Calculated properties

willemite-II silicon nitride by DFT-PBEsol (remark: doubtful: it includes the strain energy of another functional's geometry) → total-energy difference E − E_P63/m 85.19 meV/atom
beta-germanium nitride (P6_3/m, no. 176), initialized in the P63 phase by DFT (LDA) → total-energy difference E − E_P63/m 0.00 meV/atom
β-tin nitride, initialized in the P63 phase by LAK (remark: doubtful: it includes the strain energy of another functional's geometry) → total-energy difference E − E_P63/m -0.14 meV/atom